Computed values

PBEsol predicts that Ru3Ni (#47) (biaxially strained by +1% in the (001) plane) has a lattice parameter a of 2.668 angstrom, a cell length b of 3.743 angstrom, a c of 5.151 angstrom, a crystallographic density Dx of 11.68 g/cm³, a nearest-neighbor distance averaged over all atoms of 2.538 angstrom and a minimum first-shell coordination distance d_min of Ni of 2.576 angstrom.
PBE predicts that Cu2O (Pn-3m) (+3% biaxial strain in the (111) plane) has a lattice parameter a of 4.316 angstrom, a crystallographic density Dx of 5.936 g/cm³, a nearest-neighbor distance averaged over all atoms of 1.867 angstrom, a minimum first-shell coordination distance d_min of Cu of 1.858 angstrom, a longest center-to-vertex distance in the Cu coordination polyhedron of 1.875 angstrom and an ε⊥ (normal to the (111) plane) of -4.987 %. As measured, unstrained Cu2O (cubic, Pn-3m) has a = 4.26 Å. As measured, unstrained Cu2O (cuprite, Pn-3m) has a density of 6.15 g/cm³ (from specific gravity).
PBE+D3(BJ) gives Pt2SnTe6 (#164) (uniaxial strain ε = -2% along [1-100]) a lattice parameter a of 4.036 angstrom, a c of 16.28 angstrom, a crystallographic density Dx of 9.087 g/cm³, a nearest-neighbor distance averaged over all atoms of 2.789 angstrom, a minimum first-shell coordination distance d_min of Sn of 2.989 angstrom and a longest center-to-vertex distance in the Sn coordination polyhedron of 2.994 angstrom.
PBE+D3(BJ) predicts that ordered BiSbSe0.5Te2.5 (#8) (uniaxial strain ε = +1.5% along [010]) has a lattice parameter a of 19.92 angstrom, a cell length b of 4.347 angstrom, a c of 7.407 angstrom, a crystallographic density Dx of 7.197 g/cm³, a nearest-neighbor distance averaged over all atoms of 2.994 angstrom and a minimum first-shell coordination distance d_min of Te of 2.964 angstrom.
LDA predicts that ScGa2PO7 (#8) (uniaxial strain ε = +0.75% along [010]) has a lattice parameter a of 6.463 angstrom, a cell length b of 7.701 angstrom, a c of 5.353 angstrom, a crystallographic density Dx of 4.316 g/cm³, a nearest-neighbor distance averaged over all atoms of 1.710 angstrom and a minimum first-shell coordination distance d_min of P of 1.521 angstrom.
PBE+D3(BJ) gives HfSnP2Br2 (#6) a lattice parameter a of 5.690 angstrom, a cell length b of 3.778 angstrom, a c of 6.857 angstrom, a crystallographic density Dx of 5.850 g/cm³, a nearest-neighbor distance averaged over all atoms of 2.606 angstrom and a cell angle beta (conventional cell) of 91.91 deg.
r²SCAN+D3(BJ) gives ScInTe3 (#156) a lattice parameter a of 4.333 angstrom, a c of 10.66 angstrom, a crystallographic density Dx of 5.201 g/cm³ and a nearest-neighbor distance averaged over all atoms of 2.804 angstrom.
PBE predicts that CoCu5Sn6 (#164) (uniaxial strain ε = -2% along [1-100]) has a lattice parameter a of 4.084 angstrom, a c of 15.38 angstrom, a crystallographic density Dx of 8.020 g/cm³, a nearest-neighbor distance averaged over all atoms of 2.613 angstrom, a minimum first-shell coordination distance d_min of Co of 2.525 angstrom and a longest center-to-vertex distance in the Co coordination polyhedron of 2.643 angstrom.